According to r2SCAN, Na2Cr2TiS6 (C2/m) has a field gradient Vzz (Na) of -0.50 ×10²¹ V/m², a field gradient's asymmetry (Na) of 0.00, a quadrupole coupling size (Na) of 1.26 MHz, a highest NQR line (Na) of 0.631 MHz, a field gradient Vzz (Cr) of -0.85 ×10²¹ V/m² and a field gradient's asymmetry (Cr) of 0.23.
At the r2SCAN level, potassium thorium phosphate (KTh2(PO4)3) (C2/c) shows a nearest neighbours (P–O) of 1.52 Å, a nearest neighbours (Th–O) of 2.35 Å and a nearest neighbours (K–O) of 2.77 Å.
According to r2SCAN+U, Mg2CoNb2O8 (C2/c) has a magnetisation of 0.24 T.
At the r2SCAN level, Y6CuSe5 (C2/m) shows a width of hyperbolic range of 0.00 eV and a mean interband ε2 from 800 to 2500 nm of 24.